Simulation summary

1. gaseous Ru(acac)(CO), name: (acetylacetonato)(carbonyl)ruthenium: ωB97M-V//ωB97X-D3(BJ) change in the cation's energy on relaxing from the neutral's geometry -0.45 eV
2. gaseous MoBr2(CO)3, name: dibromotricarbonylmolybdenum: ωB97M-V//ωB97X-D3(BJ) (remark: a ground state's spin is unsure) change in the cation's energy on relaxing from the neutral's geometry -0.62 eV, change in the anion's energy on relaxing from the neutral's geometry -0.77 eV
3. gaseous MoOCl, name: chlorooxomolybdenum: ωB97M-V//ωB97X-D3(BJ) change in the cation's energy on relaxing from the neutral's geometry -0.19 eV
4. gaseous Si2, name: disilicon: ωB97M-V//ωB97X-D3(BJ) change in the cation's energy on relaxing from the neutral's geometry -0.01 eV, change in the anion's energy on relaxing from the neutral's geometry -0.03 eV
5. gaseous TaF4(NHMe), name: tetrafluoro(methylamido)tantalum: ωB97M-V//ωB97X-D3(BJ) change in the cation's energy on relaxing from the neutral's geometry -1.05 eV, change in the anion's energy on relaxing from the neutral's geometry -0.46 eV
6. gaseous GeCl3(acac), name: (acetylacetonato)trichlorogermane: ωB97M-V//ωB97X-D3(BJ) change in the cation's energy on relaxing from the neutral's geometry (the cation is rearranged) -0.72 eV, change in the anion's energy on relaxing from the neutral's geometry -0.51 eV
7. gaseous Si(NMe2)(OEt), name: (dimethylamido)(ethoxo)silicon: ωB97M-V//ωB97X-D3(BJ) change in the cation's energy on relaxing from the neutral's geometry -0.58 eV
8. gaseous Al(OH2), name: aquaaluminium: ωB97M-V//ωB97X-D3(BJ) (remark: a structure keeps a stray imaginary mode; the neutral has a lower form) change in the cation's energy on relaxing from the neutral's geometry -0.03 eV
9. gaseous AsMe2(iPr), name: isopropyldimethylarsine: ωB97M-V//ωB97X-D3(BJ) change in the cation's energy on relaxing from the neutral's geometry -0.62 eV
10. gaseous Ru(CO)3(PH3), name: tricarbonyl(phosphine)ruthenium: ωB97M-V//ωB97X-D3(BJ) change in the cation's energy on relaxing from the neutral's geometry -1.00 eV, change in the anion's energy on relaxing from the neutral's geometry -0.47 eV
11. gaseous OsS, name: osmium monosulfide: ωB97M-V//ωB97X-D3(BJ) (remark: a ground state's spin is unsure) change in the cation's energy on relaxing from the neutral's geometry 0.00 eV
12. gaseous Sn(OMe)4, name: tetramethoxotin: ωB97M-V//ωB97X-D3(BJ) change in the cation's energy on relaxing from the neutral's geometry -0.86 eV
13. gaseous SbFBr2, name: dibromofluoroantimony: ωB97M-V//ωB97X-D3(BJ) change in the cation's energy on relaxing from the neutral's geometry -0.37 eV, change in the anion's energy on relaxing from the neutral's geometry -1.45 eV
14. gaseous AsMe2, name: dimethylarsenic: ωB97M-V//ωB97X-D3(BJ) change in the cation's energy on relaxing from the neutral's geometry -0.10 eV, change in the anion's energy on relaxing from the neutral's geometry -0.06 eV
15. gaseous OCH2CF3, name: 2,2,2-trifluoroethoxyl radical: ωB97M-V//ωB97X-D3(BJ) change in the cation's energy on relaxing from the neutral's geometry (the cation is rearranged) -3.83 eV, change in the anion's energy on relaxing from the neutral's geometry -0.20 eV
16. gaseous AsO2(OH), name: hydroxodioxoarsenic: ωB97M-V//ωB97X-D3(BJ) change in the cation's energy on relaxing from the neutral's geometry -0.55 eV, change in the anion's energy on relaxing from the neutral's geometry -1.55 eV
17. gaseous PMe2, name: dimethylphosphorus: ωB97M-V//ωB97X-D3(BJ) change in the cation's energy on relaxing from the neutral's geometry -0.17 eV, change in the anion's energy on relaxing from the neutral's geometry -0.06 eV
18. gaseous COF2, name: carbonyl fluoride: ωB97M-V//ωB97X-D3(BJ) change in the cation's energy on relaxing from the neutral's geometry -0.66 eV
19. gaseous Si(OEt)3, name: triethoxosilicon: ωB97M-V//ωB97X-D3(BJ) change in the cation's energy on relaxing from the neutral's geometry -1.67 eV, change in the anion's energy on relaxing from the neutral's geometry -0.95 eV
20. gaseous AlOF, name: fluorooxoaluminium: ωB97M-V//ωB97X-D3(BJ) change in the cation's energy on relaxing from the neutral's geometry -0.24 eV, change in the anion's energy on relaxing from the neutral's geometry -0.42 eV
21. gaseous Ru(NMe2)3, name: tris(dimethylamido)ruthenium: ωB97M-V//ωB97X-D3(BJ) (remark: spin-contaminated) change in the cation's energy on relaxing from the neutral's geometry -0.74 eV
22. gaseous HMe-amd, name: N,N'-dimethylacetamidine: ωB97M-V//ωB97X-D3(BJ) change in the cation's energy on relaxing from the neutral's geometry -0.38 eV
23. gaseous Ni(C2H4)(CO)3, name: tricarbonyl(ethylene)nickel: ωB97M-V//ωB97X-D3(BJ) change in the cation's energy on relaxing from the neutral's geometry -0.52 eV
24. gaseous CoF2(NH2), name: amidodifluorocobalt: ωB97M-V//ωB97X-D3(BJ) (remark: a ground state's spin is unsure) change in the cation's energy on relaxing from the neutral's geometry -0.38 eV